Formula  Space group  System  Theory  Remark  Result
intermetallic Zr₂HgAl  Amm2  -  GGA-PBEsol  -  density of states within about 0.2 eV of the Fermi level 0.999 states/eV per atom; mean Fermi velocity 3.070 10⁵ m/s; energy relative to the P4/mmm structure 71.80 meV/atom
V2Pt3S4Se6  P3m1  +1.5% biaxial strain in the (0001) plane, other dimensions held  r2SCAN+D3(BJ)  -  density of states within about 0.4 eV of the Fermi level 0.423 states/eV per atom; spin polarisation near the Fermi level 69.64 %; largest spin moment on one atom 1.538 μB; energy relative to the unstrained cell 4.781 meV/atom; mean in-plane stress, positive in tension 2.535 GPa
GaAl₂As₃ (gallium aluminum arsenide)  P3m1  -  GGA-PBEsol  -  formation energy -0.4 eV/atom
intermetallic Hf₂IrGa₃  R-3m  -  OFR2  -  density of states within about 0.2 eV of the Fermi level 0.506 states/eV per atom
Hf₃VS₂Se₆  P3m1  -  rev-vdW-DF2  -  magnetic moment 0.1 μB/atom
intermetallic Mg₆Zr₃Sc₅  Amm2  ordered Amm2 structure with 50% unlike-atom pairs  MACE-MPA-0 (machine-learned potential)  -  energy relative to the Amm2 order with 62% unlike pairs -5.574 meV/atom
CoPd₂RuGe₈ (cobalt palladium ruthenium germanide)  C2  -  PET-OMat-S (machine-learned potential)  -  shear modulus (Hill average) 36.49 GPa; Young's modulus (Hill average) 99.03 GPa; Poisson's ratio (Hill average) 0.357; longitudinal speed of sound in a polycrystal 4.547 km/s; transverse speed of sound in a polycrystal 2.144 km/s; elastic Debye temperature 281.4 K
PbBi2S4  Cmcm  -  DFT-LDA  doubtful  hole mass (harmonic mean over directions) 0.669 m_e
MgIn2ZrN4  Pmm2  -  PET-OMAD-S (machine-learned potential)  -  volume 14 Å³/atom
Sn₃Pb₃C₄Ge₂  Pmm2  ε_[100] = -3%, uniaxial  r²SCAN  -  lattice constant a 3.730 Å; lattice constant b 3.949 Å; lattice constant c 17.06 Å; density 7.738 g/cm³; mean distance to the nearest neighbour 2.340 Å; shortest distance from Ge to its first shell of neighbours 2.557 Å
intermetallic CoNi₁₂Cu₃  P4/mmm  -  HSE  -  calculated band gap 0.0 eV
intermetallic Pt₆AgAu  P4/mmm  +3% biaxial strain parallel to (001)  TPSS  -  density of states within about 0.2 eV of the Fermi level 0.933 states/eV per atom
Y₆O₆TeS₂  P-31m  -  GGA-PBEsol  -  formation energy -3.2 eV/atom
Pd₂Se₃ (palladium selenide)  R-3m  -  r2SCAN+rVV10  -  density of states within about 0.2 eV of the Fermi level 0.509 states/eV per atom
B₃P₂As  Pmm2  -  GW (G0W0@PBE)  -  calculated smallest direct gap 1.843 eV
FeV₂TeS₅  Cm  -  DFT-LDA  -  density of states within about 0.2 eV of the Fermi level 0.583 states/eV per atom; largest spin moment on one atom 2.137 μB